SbPoCl [P6₃mc] / HSE06 with spin-orbit coupling / HSE06 Rashba coefficient αR at the VBM 3.33 eV Å / overall single-axis fraction of the CBM spin texture (HSE06) 52 % / Eg^dir − Eg (HSE06+SOC) 0.01 eV / overall uniaxial spin fraction at the valence band maximum in HSE06 50 % / valence-band-edge valley splitting calculated with HSE06 0.000 meV
SrCaZnBiAs [Cmc2₁] / HSE06 with spin-orbit coupling / HSE06 Rashba coefficient αR at the VBM 2.24 eV Å / overall single-axis fraction of the CBM spin texture (HSE06) 100 % / Eg^dir − Eg (HSE06+SOC) 0.02 eV / overall uniaxial spin fraction at the valence band maximum in HSE06 88 % / valence-band-edge valley splitting calculated with HSE06 0.000 meV
CdIBr [Pmc21] / HSE06 with spin-orbit coupling / HSE06 Rashba coefficient αR at the VBM 0.46 eV Å / overall single-axis fraction of the CBM spin texture (HSE06) 75 % / Eg^dir − Eg (HSE06+SOC) 0.01 eV / overall uniaxial spin fraction at the valence band maximum in HSE06 66 % / valence-band-edge valley splitting calculated with HSE06 0.000 meV
Ca₂CdAs₂ [Cmc2₁] / HSE06 with spin-orbit coupling / HSE06 Rashba coefficient αR at the VBM 0.17 eV Å / Eg^dir − Eg (HSE06+SOC) 0.00 eV / overall uniaxial spin fraction at the valence band maximum in HSE06 70 % / valence-band-edge valley splitting calculated with HSE06 0.000 meV